Simulation summary

compound; system; functional; remark; result
Si(100)-(2×1):H with one H bonded to each Si of every dimer; "band of the rock of CH3 bonded to C (mixed with the C-C stretch of CH2 bonded to C and Si; C-C stretch of CH3 bonded to C; the higher in wavenumber of 2 such; one mode per cell) at the reacting site after the step Si-H* + Si(nPr)(OMe)3 → Si-Si(nPr)(OMe)2* + MeOH, A_cell = 1.2 nm²"; r²SCAN+rVV10; the product may have lower forms; share of the named motion in the band 36 %
the gas-phase abstraction Ru(chd)(CO)3 + OH → Ru(cyclo[CH2CHCHCHCHCH])(CO)3 + H2O; chd: 1,3-cyclohexadiene; ωB97M-V//ωB97X-D3(BJ); this method missed its lab check on activation energies; activation enthalpy at 298 K (from separated reactants, doublet path) -7.6 kJ/mol
gaseous SiF2(NHtBu); name: (tert-butylamido)difluorosilicon; PBE0-D3(BJ)//ωB97X-D3(BJ); not checked against measurements; "vertical ionization energy 8.30 eV; adiabatic ionization energy 7.10 eV; vertical electron affinity 0.77 eV; adiabatic electron affinity 1.59 eV; anion vertical detachment energy 2.43 eV"
amorphous InGaZnO4 of low density (4.75 g/cm³); "O atom (bonded to 2 Ga and 1 Zn; 2.95 Å from the defect) at an O vacancy holding one H (charge +1; as H on metal; the missing O was bonded to 2 Ga and 1 Zn; nearest metals Zn at 2.0 Å, Ga at 2.5 Å, Ga at 3.3 Å, In at 3.6 Å and In at 3.7 Å)"; HSE06 on r²SCAN geometries; "such values missed their lab check; a learned potential made the glass; includes a lasting rearrangement of the glass"; quadrupole coupling C_Q of ¹⁷O 4.80 MHz